DFT results

[hybrid DFT (HSE06)] Sr2CaCd2Sb2F4 (space group I4/mmm): calculated Eg = 1.7 eV
[DFT (r2SCAN)] Ti3Ta5C4 (space group Pmc21): calculated Eg = 0.0 eV
[hybrid DFT (HSE06)] CaThB2N4 (space group R32): calculated Eg = 3.1 eV
[DFT (r2SCAN)] zeta-phase Ta4C3: calculated Eg = 0.0 eV
[DFT (r2SCAN)] Ba4PbTi3O12 (space group Imm2): calculated Eg = 2.2 eV
[G0W0 with spin-orbit coupling] Ca2Pb2ZrTi3O12 (space group P4): calculated Eg = 3.6 eV
[DFT (r2SCAN)] Ba2TiSnO6 (space group Amm2): calculated Eg = 2.8 eV
[hybrid DFT (HSE06)] Sr2Cd2SbAsF2 (space group Pmma): calculated Eg = 1.7 eV
[DFT (r2SCAN)] Sr(BF4)2 (space group P-4n2): calculated Eg = 9.0 eV
[DFT (r2SCAN)] Pa2Si (space group P6222): calculated Eg = 0.0 eV
[DFT (r2SCAN)] Ge2SiAs4 (space group I-4): calculated Eg = 0.2 eV